Simulation summary

BSe, ultrathin sheet, bilayer, parallel stacking, Se over B by DFT (LDA) => ionisation energy 5.56 eV
PbAt2, sheet by TPSS => ionisation energy 5.89 eV
Te2As2S, ultrathin sheet, bilayer, 0° twist, Te atop Te by HSE06+D3 => ionisation energy 5.02 eV
Po3Bi2, ultrathin sheet, 180°-twisted bilayer with Po directly above non-interfacial Po by HSEsol => ionisation energy 4.96 eV
Bi2Pb2S5, ultrathin sheet, 2L, θ = 180°, S atop S by DFT (LDA) => ionisation energy 6.37 eV
Ga2TeSe, ultrathin sheet, two monolayers stacked with a 180° twist, selenium above tellurium by DFT (r2SCAN) (remark: doubtful) => ionisation energy 4.97 eV
CdBr2, ultrathin sheet, two monolayers stacked with a 180° twist, bromine above cadmium by rev-vdW-DF2 => ionisation energy 7.35 eV
SiP, ultrathin sheet, bilayer, 180° twist, P above a hollow site by HSEsol => ionisation energy 6.00 eV
Ca2In2S5, sheet, two layers, parallel, S over In by HSE06+D3 => ionisation energy 6.25 eV
MgSnSi2O6, sheet, two layers, parallel, Sn over Si by r²SCAN+D3(BJ) (remark: doubtful) => ionisation energy 3.77 eV
ZnPbSeTe, ultrathin sheet, bilayer, parallel stacking, Se over Zn by r²SCAN+D3(BJ) (remark: doubtful) => ionisation energy 5.58 eV
SrH2S2, ultrathin sheet by PBEsol+D3(BJ) => ionisation energy 5.22 eV
Sc2Se3, ultrathin sheet, 2L, θ = 0°, Se aligned over a deeper Se atom by HSE06+D3 => ionisation energy 6.97 eV
HgSnSe2, ultrathin sheet by DFT (LDA) (remark: doubtful) => ionisation energy 4.71 eV
HfSSe, ultrathin sheet by r²SCAN+D3(BJ) (remark: doubtful) => ionisation energy 6.08 eV
Ga2Mg2S5, ultrathin sheet by HISS => ionisation energy 6.48 eV
GaSe, ultrathin sheet, bilayer, 0° twist, Se atop Se by HSE06+D3 => ionisation energy 6.07 eV
CrSCl, ultrathin sheet, two monolayers stacked with a 180° twist, chlorine above chromium by r²SCAN+rVV10 (remark: doubtful) => ionisation energy 7.01 eV
TlCaSCl, ultrathin sheet, bilayer, parallel stacking, Tl over Cl by hybrid DFT (HSE06) (remark: doubtful) => ionisation energy 7.59 eV
SnGeTe2, sheet, two layers, parallel, Sn over Te by rSCAN (remark: doubtful) => ionisation energy 4.86 eV
LaFI2, sheet by rev-vdW-DF2 => ionisation energy 6.59 eV
GeP, ultrathin sheet, 2L, θ = 0°, P aligned over a deeper P atom by DFT (r2SCAN) => ionisation energy 5.51 eV
ZnSnS2, ultrathin sheet by HISS (remark: doubtful) => ionisation energy 4.75 eV
Te2Se, sheet, two layers, parallel, Te over Se by r²SCAN+D3(BJ) (remark: doubtful) => ionisation energy 5.78 eV